| Crystal | Symmetry | Case | Theory | Remark | Substitutional energy [eV] |
|---|---|---|---|---|---|
| Cd$_{3}$SeTe$_{2}$ | Cc, #9 | I replacing Se ($\mathrm{I_{Se}}$), on 1 of 6 sublattice sites | r²SCAN | doubtful | 1.30 |
| CuIn$_{5}$S$_{4}$Se$_{4}$ | P$\bar{4}$2m, #111 | P replacing Se ($\mathrm{P_{Se}}$), on 1 of 8 sublattice sites | GAM | doubtful: it includes the strain energy of another functional's geometry | 1.63 |